Calculated properties

With r2SCAN, we obtain for Pt8Ga7Sn8Sb (F-43m) a bulk modulus of 118 GPa.
Calculations on Sr4ZrN4 (P-1) with HSE06 yield a calculated band gap of 1.8 eV.
Calculations on IrSi29N40 (P1) with r2SCAN yield a formation energy of -1.2 eV per atom.
Calculations on the TbMn2Si2(103) surface (I4/mmm) with r2SCAN yield a work function of 3.9 eV.
Calculations on Ti6GaC4 (Cmcm) with r2SCAN yield a magnetic moment of 0.0 μB per atom.
Calculations on the Ag4ZnGa(203) surface (Pnma) with RPBE yield a work function of 4.2 eV.
Calculations on a neutral Mn vacancy (V_{Mn}) in Mn2Fe3Ga3 (Cm) (Mn-rich regime) with r2SCAN yield a formation energy of 1.0 eV.
With r2SCAN+U, we obtain for CrO (Pmmn) a volume of 12 Å³ per atom.
With an optimally tuned hybrid (PBE-based, with a spin-orbit correction), we obtain for ordered Cd0.5Zn0.5Te0.25Se0.75 (C2) a calculated excess of the least direct gap over the band gap, by the optimally tuned hybrid of 0.00 eV.
Calculations on BaMnTeO6 (P312) (element: Mn) with PBEsol+U+V yield a mean U by linear response of 7.41 eV, a mean V to the ligands by linear response of 1.18 eV and a d share of the valence-band top by PBEsol+U+V of 3 %.
With r2SCAN, we obtain for the LaCu3Si2(001) surface (C2/m) a surface energy of 1.3 J/m².
With r2SCAN, we obtain for Sr10MnRu4O20 (I4/mmm) a formation energy of -2.4 eV per atom.
With r2SCAN, we obtain for Pr2PtO4 (I4/mmm) a volume of 15 Å³ per atom.
Calculations on BiAs3 (R-3m) with r2SCAN yield a volume of 27 Å³ per atom.
Calculations on a (107) slab of thorium disilicide (ThSi2) (I41/amd) with PBEsol yield a surface energy of 1.1 J/m².
Calculations on BaAgP (P63/mmc) with HSE06 yield a magnetic moment of 0.0 μB per atom.